- a shorted capacitor of wurtzite Al0.67Sc0.33N (0001) between Mo(110) electrodes, 8 cation planes thick, ordered alloy with zigzag chains of the rarer cation, bcc Mo strained to fit the film, abrupt single-domain model, with 1 N added for each outermost cation at its top interface, polarized away from the top interface: RPBE on r2SCAN+rVV10 geometries (remark: not checked against measurements; an electrode reconstructed; includes any change in the interface's reconstruction) nitridation energy of the stoichiometric interface (relative to N2 at 0 K, uncorrected) -0.13 eV per N added
- Si2N2O (space group Cmc21), F_O–V_Si complex, ground-state configuration in each charge state: DD-r2SCAN (remark: the supercell may bias an open shell's anisotropy; not checked against measurements) strain derivative of the defect formation energy, dE_f/dε, for biaxial tension in the (001) plane, q = -2, EF at the VBM -198 meV/%, ∂E_form/∂ε for [100] uniaxial loading with free lateral relaxation, tensile strain positive, charge -2, Fermi energy at the VBM -93 meV/%